Calculations on a (1 1 0)-oriented Pd4Pt2GeSi2 surface [Amm2] (5.2 Å thin film) with DFT (PBE) yield a density of states within about 0.2 eV of the Fermi level of 0.458 states/eV per atom. With DFT (PBEsol), we obtain for NiBaS2 [P4/nmm] a density of states within about 0.2 eV of the Fermi level of 0.503 states/eV per atom. Calculations on a (1 0 0)-oriented rutile-type WO2 surface (5.0 Å thin film) with DFT (PBE) yield a density of states within about 0.2 eV of the Fermi level of 0.543 states/eV per atom. Calculations on a (0 0 1)-oriented rock-salt InN surface [Fm-3m] (4.7 Å thin film) with DFT (PBEsol) yield a density of states within about 0.2 eV of the Fermi level of 0.103 states/eV per atom. With DFT (PBEsol), we obtain for a (1 1 0)-oriented W2VSi6 surface [Immm] (8.8 Å thin film) a density of states within about 0.2 eV of the Fermi level of 0.556 states/eV per atom. Calculations on a (0 0 1)-oriented CdSe surface [Fm-3m] (17.0 Å thin film) with DFT (PBEsol) (remark: doubtful) yield a density of states within about 0.2 eV of the Fermi level of 0.200 states/eV per atom. With DFT (r2SCAN), we obtain for NbSb2 [C2/m] (remark: doubtful) a density of states within about 0.2 eV of the Fermi level of 0.128 states/eV per atom. With DFT (r2SCAN), we obtain for a (0 1 0)-oriented Ru2WZr3Si3 surface [Amm2] (5.9 Å thin film) a density of states within about 0.2 eV of the Fermi level of 0.866 states/eV per atom.